DFT results

| Compound | System | Method | Remark | Thermodynamic threshold (T = 0 K) [eV] |
|---|---|---|---|---|
| gas-phase ion-pair formation e⁻ + Ru(Me-amd)2(CO) → Ru(Me-amd)2⁻ + CO⁺ + e⁻ | Me-amd: N,N'-dimethylacetamidinato | ωB97M-V//ωB97X-D3(BJ) | not checked against measurements; the double hybrid and the other functionals disagree | 15.49 |
| gas-phase ion-pair formation e⁻ + TaCl4(acac) → TaCl3(acac)⁺ + Cl⁻ + e⁻ | acac: acetylacetonato | r2SCAN-D4//ωB97X-D3(BJ) | not checked against measurements | 6.42 |
| gas-phase dissociative electron attachment e⁻ + LaCl2(NEtMe) → LaCl(NEtMe) + Cl⁻ | - | r2SCAN-D4//ωB97X-D3(BJ) | not checked against measurements | 1.79 |
| electron-induced dipolar dissociation of gaseous RhBr3 into Br⁻ and RhBr2⁺ | - | ωB97M-V//ωB97X-D3(BJ) | not checked against measurements; a ground state's spin is unsure | 8.02 |
| gas-phase dissociative electron attachment e⁻ + Ta(vinyl)Cl4 → Ta(vinyl)Cl3⁻ (rearranged) + Cl | - | r2SCAN-D4//ωB97X-D3(BJ) | not checked against measurements | 1.68 |
| electron-induced dipolar dissociation of gaseous BH2(OH2) into H⁻ and BH(OH2)⁺ | - | B2GP-PLYP-D3(BJ)//ωB97X-D3(BJ) | not checked against measurements; the neutral has a lower form | 9.76 |
| the gas-phase ion-pair formation e⁻ + SiEt2 → SiEt⁺ + C2H5⁻ + e⁻ | - | B2GP-PLYP-D3(BJ)//ωB97X-D3(BJ) | not checked against measurements | 10.00 |
| gas-phase ion-pair formation e⁻ + GaMe2(tBu) → GaMe(tBu)⁺ + CH3⁻ + e⁻ | - | PBE0-D3(BJ)//ωB97X-D3(BJ) | not checked against measurements | 8.86 |
| gas-phase dissociative ionization e⁻ + ZrCl3(NHtBu) → ZrCl2(NHtBu) + Cl⁺ + 2 e⁻ | - | B2GP-PLYP-D3(BJ)//ωB97X-D3(BJ) | not checked against measurements | 17.97 |
| gas-phase ion-pair formation e⁻ + MgH(NEtMe) → MgH⁻ + NEtMe⁺ (rearranged) + e⁻ | - | r2SCAN-D4//ωB97X-D3(BJ) | not checked against measurements | 7.36 |
| reaction Mo(O)H(g) + e⁻ → MoO⁻(g) + H(g) | - | PBE0-D3(BJ)//ωB97X-D3(BJ) | not checked against measurements; a ground state's spin is unsure | 1.91 |
| gas-phase dissociative electron attachment e⁻ + GeMe4 → GeMe3⁻ + CH3 | - | r2SCAN-D4//ωB97X-D3(BJ) | not checked against measurements | 2.04 |
| dissociative electron ionisation of an isolated Sn(NH2)3 molecule into Sn(NH2)2⁺, neutral NH2 and 2 outgoing electrons | - | ωB97M-V//ωB97X-D3(BJ) | not checked against measurements | 9.71 |
| gas-phase electron-impact dissociative ionization HfCl4(C2H4) + e⁻ → Cl⁺ + HfCl3(C2H4) + 2e⁻ | - | ωB97M-V//ωB97X-D3(BJ) | not checked against measurements | 17.16 |
| the gas-phase dissociative electron attachment e⁻ + BMe2I → BMeI⁻ + CH3 | - | ωB97M-V//ωB97X-D3(BJ) | not checked against measurements | 3.42 |
| reaction MnOCl(g) + e⁻ → MnO⁻(g) + Cl(g) | - | ωB97M-V//ωB97X-D3(BJ) | not checked against measurements; spin-contaminated | 2.39 |
| gas-phase dissociative electron attachment e⁻ + AlH2(NMe3) → AlH(NMe3)⁻ (as loosely held pieces) + H | - | PBE0-D3(BJ)//ωB97X-D3(BJ) | not checked against measurements | 2.81 |
| the gas-phase ion-pair formation e⁻ + Si2H6 → SiH3⁺ + SiH3⁻ + e⁻ | - | ωB97M-V//ωB97X-D3(BJ) | not checked against measurements | 9.81 |
| the gas-phase dissociative electron attachment e⁻ + Sc(NH2)3 → Sc(NH2)2 + NH2⁻ | - | CCSD(T)//ωB97X-D3(BJ) | not checked against measurements | 3.72 |
| dissociation of an isolated SnOBr molecule into SnO and Br⁻ upon capture of a free electron | - | B2GP-PLYP-D3(BJ)//ωB97X-D3(BJ) | not checked against measurements | -2.10 |
| gas-phase electron-impact dissociative ionization MoFCl3 + e⁻ → F⁺ + MoCl3 + 2e⁻ | - | PBE0-D3(BJ)//ωB97X-D3(BJ) | not checked against measurements | 21.99 |
| the gas-phase dissociative electron attachment e⁻ + SiMe3(NH2) → SiMe2(NH2) + CH3⁻ | - | B2GP-PLYP-D3(BJ)//ωB97X-D3(BJ) | not checked against measurements | 3.84 |
| gas-phase dissociative ionization e⁻ + Te(OH)(OMe) → Te(OMe) + OH⁺ + 2 e⁻ | - | B2GP-PLYP-D3(BJ)//ωB97X-D3(BJ) | not checked against measurements | 15.74 |
| gas-phase dissociative ionization e⁻ + Al(SiMe3)Cl → AlCl + SiMe3⁺ + 2 e⁻ | - | r2SCAN-D4//ωB97X-D3(BJ) | not checked against measurements | 7.53 |